Simulation summary

orthorhombic O3TlV (Pbcm); HSE06; net magnetization: 0.00 μB/atom
monoclinic Cl3Nd5O10Te2 (C2/m); r2SCAN+rVV10 (remark: 4f moments left out); net magnetization: 0.00 μB/atom
orthorhombic GaPd2Pr (Pnma); r²SCAN (remark: 4f moments left out); net magnetization: 0.00 μB/atom
double perovskite CuO6Sr2Te; r²SCAN; net magnetization: 0.00 μB/atom
CsPtTl4 (Pmma); r²SCAN; net magnetization: 0.00 μB/atom
MgAuIn (F-43m); r²SCAN; net magnetization: 0.00 μB/atom
orthorhombic Cu2SeSnTe2 (Imm2); r2SCAN+rVV10; net magnetization: 0.00 μB/atom
orthorhombic Mg2MnPd6 (Pnma); r²SCAN; net magnetization: 0.00 μB/atom